Computed values

HfF4(100) slab, reaction Hf(NMe2)2* + F* + Ga(NMe2)3(g) → Hf(NMe2)3* + GaF(NMe2)2(g) at a top Hf atom (originally bonded to 6 F), 1.52 nm² cell by rev-vdW-DF2//r2SCAN+rVV10 (remark: not checked against measurements; a state may be metastable) => energy of reaction for ligand uptake 1.36 eV
glassy AlF3, reaction Al* + PMe3(g) → Al(PMe3)* at a top Al atom (originally bonded to 5 F), 1.39 nm² cell by r2SCAN+rVV10 (remark: not checked against measurements; a state may be metastable; one site of one small amorphous model) => energy of reaction for ligand uptake -1.14 eV
amorphous-phase HfO2, θ(F) = 6.7 nm⁻², reaction Hf* + NH3(g) → Hf(NH3)* at a top Hf atom (originally bonded to 5 F and 1 O), 1.19 nm² cell by ωB97M-V//r2SCAN+rVV10 (remark: not checked against measurements; a state may be metastable; one patch of a glass that a learned potential made; the surface is metastable, as it has a lower form) => energy of reaction for ligand uptake -1.48 eV
HfF4(100) slab, reaction Hf* + F* + SiH4(g) → HfH* + SiH3F(g) at a top Hf atom (originally bonded to 6 F), 1.52 nm² cell by ωB97M-V//r2SCAN+rVV10 (remark: not checked against measurements) => energy of reaction for ligand uptake 1.18 eV
F-terminated α-Al2O3(0001) (10.2 F/nm²), reaction AlBr2* + F* + SiBr4(g) → AlBr3* + SiFBr3(g) at a top Al atom (originally bonded to 3 F and 3 O), in a rebuilt form of the surface, 1.37 nm² cell by RPBE//r2SCAN+rVV10 (remark: not checked against measurements; a state may be metastable; the starting site has a lower form; the surface has many rebuilt forms, and lower ones may exist) => energy of reaction for ligand uptake 0.09 eV
uncovered monoclinic ZrO2 (-111), reaction Zr(HCOO)* + HCOOH(g) → Zr(HCOO)2* + H* (on O) at a top Zr atom (originally bonded to 6 O), 1.33 nm² cell by HSE06-D3(BJ)//r2SCAN+rVV10 (remark: not checked against measurements; a state may be metastable) => energy of reaction for ligand uptake -1.83 eV
(100) surface of β-ZrF4 with one ZrF4 unit added, reaction Zr* + F* + Sn(acac)2(g) → Zr(acac)* + SnF(acac)(g) at the added Zr atom (originally bonded to 6 F), 1.54 nm² cell by RPBE//r2SCAN+rVV10 (remark: not checked against measurements) => energy of reaction for ligand uptake -0.67 eV
fluorinated (010)-oriented beta-phase Ga2O3, fluorine areal density 11.6×10¹⁴ cm⁻², reaction Ga* + F* + C2H6(g) → Ga(C2H5)* + HF(g) at a top Ga atom (originally bonded to 3 F and 2 O), 1.37 nm² cell by rev-vdW-DF2//r2SCAN+rVV10 (remark: not checked against measurements; the surface is metastable, as it has a lower form) => energy of reaction for ligand uptake 0.74 eV